{"compound": "ordered Sn₀.₅Ge₀.₂₅Si₀.₂₅", "space_group": "I-42d", "method": "HSE06", "calculated direct band gap [eV]": 0.61, "calculated SOC-corrected band gap [eV]": 0.49, "theoretical density [g cm⁻³]": 5.03, "energy above the convex hull of competing phases [meV atom⁻¹]": 91}
{"compound": "RbNaCdO₂", "space_group": "C2/c", "method": "HSE06", "calculated direct band gap [eV]": 2.63}
{"compound": "cubic double perovskite Sr₂CrTaO₆", "method": "HSE06", "calculated direct band gap [eV]": 4.11, "theoretical density [g cm⁻³]": 6.84, "energy above the convex hull of competing phases [meV atom⁻¹]": -51}
{"compound": "Ba₃OSe₂", "space_group": "C2/c", "method": "r²SCAN+rVV10", "calculated direct band gap [eV]": 2.98}
{"compound": "YCuTe2", "space_group": "P3m1", "method": "HSE06", "calculated direct band gap [eV]": 2.10}
{"compound": "MgIn₂GeN₄", "space_group": "Pc", "method": "r2SCAN", "calculated direct band gap [eV]": 1.39}
{"compound": "Mg4TiN4", "space_group": "Cmcm", "method": "HSE06", "calculated direct band gap [eV]": 3.12}
{"compound": "ZnMnSi₂O₆", "space_group": "C2/c", "method": "HSE06", "calculated direct band gap [eV]": 3.98, "theoretical density [g cm⁻³]": 3.87, "energy above the convex hull of competing phases [meV atom⁻¹]": 21}